MACE-MPA-0 (machine-learned potential) run on MoVP2 in #44 finished: shear modulus (Hill average) = 135.6 GPa, Young's modulus (Hill average) = 330.9 GPa, Poisson's ratio (Hill average) = 0.220, longitudinal speed of sound in a polycrystal = 7.684 km/s, transverse speed of sound in a polycrystal = 4.603 km/s, elastic Debye temperature = 636.0 K
PET-OMAD-S (machine-learned potential) run on SnWTe4 in #10 finished: shear modulus (Hill average) = 21.37 GPa, Young's modulus (Hill average) = 54.18 GPa, Poisson's ratio (Hill average) = 0.268, longitudinal speed of sound in a polycrystal = 2.897 km/s, transverse speed of sound in a polycrystal = 1.632 km/s, elastic Debye temperature = 177.9 K
GFN1-xTB (tight binding) run on SnGe in P63mc finished: shear modulus (Hill average) = 22.41 GPa, Young's modulus (Hill average) = 60.28 GPa, energy relative to the Pmma structure = 56.40 meV/atom, Poisson's ratio (Hill average) = 0.345, Vickers hardness (empirical estimate) = 3.383 GPa, longitudinal speed of sound in a polycrystal = 4.109 km/s
MACE-MPA-0+D3(BJ) (machine-learned potential) run on NaLaHf2O6 in #123 finished: shear modulus (Hill average) = 80.09 GPa, Young's modulus (Hill average) = 209.1 GPa, elastic constant C11 = 330.4 GPa, elastic constant C12 = 80.79 GPa, elastic constant C13 = 111.5 GPa, elastic constant C33 = 343.5 GPa
PET-OMat-S (machine-learned potential) run on ordered NiGe0.25Si0.75 in #146 finished: shear modulus (Hill average) = 34.97 GPa, Young's modulus (Hill average) = 97.90 GPa, elastic constant C11 = 231.2 GPa, elastic constant C12 = 130.7 GPa, elastic constant C13 = 135.8 GPa, elastic constant C33 = 202.0 GPa
PET-OMat-S (machine-learned potential) run on FeCoPdNi in #47 finished: shear modulus (Hill average) = 82.88 GPa, Young's modulus (Hill average) = 215.5 GPa
PET-OMat-S (machine-learned potential) run on CSi9 in Imm2 finished: shear modulus (Hill average) = 66.46 GPa, Young's modulus (Hill average) = 162.3 GPa, Poisson's ratio (Hill average) = 0.221, Vickers hardness (empirical estimate) = 10.04 GPa, longitudinal speed of sound in a polycrystal = 8.720 km/s, transverse speed of sound in a polycrystal = 5.217 km/s
PET-OMat-S+D3(BJ) (machine-learned potential) run on GaAl6As7 in #119 finished: shear modulus (Hill average) = 39.74 GPa, Young's modulus (Hill average) = 100.7 GPa, elastic constant C11 = 133.5 GPa, elastic constant C12 = 29.01 GPa, elastic constant C13 = 54.34 GPa, elastic constant C33 = 107.4 GPa
PET-OMat-S+D3(BJ) (machine-learned potential) run on ordered MgSe0.2Te0.8 in #82 finished: shear modulus (Hill average) = 10.92 GPa, Young's modulus (Hill average) = 29.98 GPa, elastic constant C11 = 51.10 GPa, elastic constant C12 = 31.45 GPa, elastic constant C13 = 35.12 GPa, elastic constant C33 = 46.97 GPa
MACE-MPA-0 (machine-learned potential) run on zinc blende cadmium selenide in #216 finished: shear modulus (Hill average) = 12.49 GPa, Young's modulus (Hill average) = 33.83 GPa, elastic constant C11 = 47.67 GPa, elastic constant C12 = 34.30 GPa, elastic constant C44 = 18.96 GPa, Poisson's ratio (Hill average) = 0.354 [experimental value: CdSe (F-43m): Young's modulus 53 GPa (film, on GaSb (211)B substrate, nanoindentation); CdSe (P63mc): shear modulus 15.3 GPa, Poisson's ratio 0.37]
LDA run on wurtzite beryllium selenide finished: shear modulus (Hill average) = 58.07 GPa, Young's modulus (Hill average) = 141.9 GPa, elastic constant C11 = 166.8 GPa, elastic constant C12 = 49.63 GPa, elastic constant C13 = 34.03 GPa
PBE+D3(BJ) run on wurtzite indium arsenide (remark: doubtful) finished: shear modulus (Hill average) = 23.07 GPa, Young's modulus (Hill average) = 60.53 GPa, elastic constant C11 = 85.98 GPa, elastic constant C12 = 43.93 GPa, elastic constant C13 = 29.28 GPa, elastic constant C33 = 106.3 GPa [experimental value: InAs (F-43m): Young's modulus 74 GPa; InAs (zincblende, F-43m): shear modulus 31.4 GPa (isotropic polycrystal average)]
MACE-MPA-0 (machine-learned potential) run on MgLa2ZrO6 in #14 finished: shear modulus (Hill average) = 67.08 GPa, Young's modulus (Hill average) = 172.7 GPa
MACE-MPA-0 (machine-learned potential) run on hexagonal diamond silicon finished: shear modulus (Hill average) = 53.12 GPa, Young's modulus (Hill average) = 132.3 GPa, energy relative to the diamond structure = -2.88 meV/atom, Poisson's ratio (Hill average) = 0.245, Vickers hardness (empirical estimate) = 8.021 GPa, longitudinal speed of sound in a polycrystal = 8.328 km/s [experimental value: Si (Fd-3m): shear modulus 66.6 GPa (isotropic aggregate from single-crystal elastic constants), Young's modulus 170 GPa, Knoop hardness 1100 kgf/mm² (298 K), longitudinal speed of sound 8429 m/s; Si (cubic, Fd-3m): Poisson's ratio 0.28]
PET-OMat-S (machine-learned potential) run on Al3V3P8 in #146 finished: shear modulus (Hill average) = 12.41 GPa, Young's modulus (Hill average) = 34.65 GPa, elastic constant C11 = 75.11 GPa, elastic constant C12 = 47.93 GPa, elastic constant C13 = 49.27 GPa, elastic constant C33 = 60.63 GPa
MACE-MPA-0 (machine-learned potential) run on ZrW4C5 in #187 finished: shear modulus (Hill average) = 187.5 GPa, Young's modulus (Hill average) = 487.2 GPa, elastic constant C11 = 696.8 GPa, elastic constant C12 = 259.1 GPa, elastic constant C13 = 251.3 GPa, elastic constant C33 = 729.7 GPa
r2SCAN run on In2AlP2As in #156, cell parameters taken from In2GaP2As finished: shear modulus (Hill average) = 36.44 GPa, Young's modulus (Hill average) = 93.26 GPa, elastic constant C11 = 125.3 GPa, elastic constant C12 = 45.26 GPa, elastic constant C13 = 38.47 GPa
SevenNet-0 (machine-learned potential) run on ScInO3 in #155 finished: shear modulus (Hill average) = 59.70 GPa, Young's modulus (Hill average) = 159.2 GPa, elastic constant C11 = 257.2 GPa, elastic constant C12 = 140.7 GPa, elastic constant C13 = 111.0 GPa, elastic constant C33 = 209.6 GPa
MACE-MPA-0 (machine-learned potential) run on V4Al2CO in #164 finished: shear modulus (Hill average) = 107.2 GPa, Young's modulus (Hill average) = 269.4 GPa, elastic constant C11 = 299.9 GPa, elastic constant C12 = 123.2 GPa, elastic constant C13 = 113.2 GPa, elastic constant C33 = 364.1 GPa
SevenNet-l3i5 (machine-learned potential) run on MnPt2Pd9 in P-3m1 finished: shear modulus (Hill average) = 59.29 GPa, Young's modulus (Hill average) = 159.7 GPa, elastic constant C11 = 281.9 GPa, elastic constant C12 = 137.4 GPa, elastic constant C13 = 110.0 GPa, elastic constant C33 = 281.1 GPa
LDA run on rock salt indium nitride finished: shear modulus (Hill average) = 109.9 GPa, Young's modulus (Hill average) = 276.4 GPa, elastic constant C11 = 306.9 GPa, elastic constant C12 = 131.0 GPa, elastic constant C44 = 127.6 GPa, Poisson's ratio (Hill average) = 0.257
MACE-MPA-0 (machine-learned potential) run on Sr2HfNbO6 in #123 finished: shear modulus (Hill average) = 82.76 GPa, Young's modulus (Hill average) = 212.2 GPa, elastic constant C11 = 330.8 GPa, elastic constant C12 = 74.92 GPa, elastic constant C13 = 82.31 GPa, elastic constant C33 = 318.2 GPa
GFN1-xTB (tight binding) run on ordered GaP0.5As0.5 in #115, cell parameters taken from Al2PAs finished: shear modulus (Hill average) = 37.08 GPa, Young's modulus (Hill average) = 98.06 GPa, elastic constant C11 = 149.8 GPa, elastic constant C12 = 50.77 GPa, elastic constant C13 = 75.72 GPa, elastic constant C33 = 124.2 GPa
PET-MAD-S 1.6 (machine-learned potential) run on TiNb2TaC4 in #10 finished: shear modulus (Hill average) = 165.3 GPa, Young's modulus (Hill average) = 402.0 GPa, Poisson's ratio (Hill average) = 0.216, longitudinal speed of sound in a polycrystal = 7.213 km/s, transverse speed of sound in a polycrystal = 4.342 km/s, elastic Debye temperature = 643.7 K
SevenNet-0 (machine-learned potential) run on Mn2MgF6 in P-3m1 (remark: not the ground state) finished: shear modulus (Hill average) = 21.17 GPa, Young's modulus (Hill average) = 59.16 GPa, elastic constant C11 = 123.5 GPa, elastic constant C12 = 73.89 GPa, elastic constant C13 = 87.54 GPa, elastic constant C33 = 116.9 GPa
MACE-MPA-0 (machine-learned potential) run on Ga4AlBAs6 in #8 finished: shear modulus (Hill average) = 33.23 GPa, Young's modulus (Hill average) = 85.95 GPa
PET-OMat-S+D3(BJ) (machine-learned potential) run on ordered Ge1.5Si1.5N4 in #5 finished: shear modulus (Hill average) = 126.8 GPa, Young's modulus (Hill average) = 320.0 GPa
PET-OMat-S (machine-learned potential) run on Pb3Mg2S3Se2 in #160 finished: shear modulus (Hill average) = 27.41 GPa, Young's modulus (Hill average) = 70.23 GPa, elastic constant C11 = 79.43 GPa, elastic constant C12 = 37.06 GPa, elastic constant C13 = 38.92 GPa, elastic constant C33 = 94.57 GPa
MACE-MPA-0 (machine-learned potential) run on PtPd2IrSi4 in #6 finished: shear modulus (Hill average) = 72.03 GPa, Young's modulus (Hill average) = 189.1 GPa
rigid-ion Morse (force field) run on zinc metasilicate in #12 finished: shear modulus (Hill average) = 84.27 GPa, Young's modulus (Hill average) = 219.7 GPa
rigid-ion Morse (force field) run on scandium aluminate in #161 finished: shear modulus (Hill average) = 106.2 GPa, Young's modulus (Hill average) = 272.9 GPa, elastic constant C11 = 408.3 GPa, elastic constant C12 = 170.7 GPa, elastic constant C13 = 119.5 GPa, elastic constant C33 = 302.5 GPa [experimental value: ScAlO3 (perovskite, Pnma): shear modulus 140 GPa (isotropic aggregate value)]
PET-OMat-S (machine-learned potential) run on TiSiC2 in P3m1 finished: shear modulus (Hill average) = 79.95 GPa, Young's modulus (Hill average) = 208.1 GPa, elastic constant C11 = 318.7 GPa, elastic constant C12 = 101.1 GPa, elastic constant C13 = 98.04 GPa, elastic constant C33 = 342.9 GPa